DFT results

Crystal	Symmetry	Case	experiment	Theory	Remark	Result
WMo3Te8	Imm2	-	-	r2SCAN+SOC	doubtful	electron effective mass m* 0.51 mₑ
Al2O3	Cmc21	-	Al2O3 (sapphire, R-3c): band gap = 9.0 eV	DD-r2SCANH	-	theoretical smallest direct gap 8.432 eV
Rh2In2Sn	P-3m1	-1.5% (0001) biaxial strain	-	DFT-r2SCAN	-	average volume per atom 18.8 Å^3/atom
NaH2SI	Pmma	-	-	DFT-PBEsol	-	static k value 5.9
Al3AsSb2	I-4m2	under uniaxial strain of +3% in the [001] direction	-	DFT-PBEsol	-	lowest ω_opt(Γ) (< 0 if imaginary) 59.61 cm-1; lattice thermal conductivity at room temperature, averaged over x, y and z 28.19 W/mK; in-plane (⊥ c) lattice thermal conductivity at room temperature 30.27 W/mK; orientation-averaged phonon thermal conductivity at room temperature for isotopically pure material 28.71 W/mK
CuBC4N4	P-43m	-1.2% (111) biaxial strain	-	r2SCAN+D3(BJ)	-	strain energy 0.620 meV per atom; mean biaxial stress (tension positive) -0.513 GPa
TiWCoCu	Pmmm	-	-	optB88-vdW	-	heat of formation 0.02 eV per atom
Lu2YBiO6	R3	-	-	DFT-PBEsol	-	bulk modulus K 139 GPa
CaLaRu2Sn2	P4mm	+4.5% (001) biaxial strain	-	DFT (LDA)	-	average volume per atom 24.7 Å^3/atom
MoPAs	Cmc21	-1.5% biaxial strain in the (001) plane	-	DFT-HSE06	-	mean density of states in a window of roughly ±0.2 eV centred on EF 0.101 states/eV per atom; strain energy 8.268 meV per atom; mean biaxial stress (tension positive) -5.845 GPa
V4Fe3W	Im-3m	-	-	DFT-r2SCAN	doubtful	calculated density 8.736 g/cm^3; mean NN distance 2.578 Å; cell length a 5.954 Å; average distance between W and its 8 nearest neighbours 2.578 Å; average distance between Fe and its 8 nearest neighbours 2.578 Å
ZnCN2	R-3m	-	-	DFT-PBEsol	-	c44 10.76 GPa; maximum zone-centre vibrational frequency of the computational cell 2073 cm-1; Poisson's ratio νH in the Hill approximation 0.378